{"formula": "famatinite Cu3S4Sb", "case": "N_S defect, 12.5% N", "xc": "PBEsol+D3(BJ)", "density of states within about 0.4 eV of the Fermi level [states/eV per atom]": 0.427}
{"formula": "Al2CO", "sg": "I-42d", "case": "neutral H interstitial, 32-atom cell", "xc": "N12-SX", "calculated widest gap near the Fermi level [eV]": 2.490, "calculated gap between filled and empty levels [eV]": 0.000}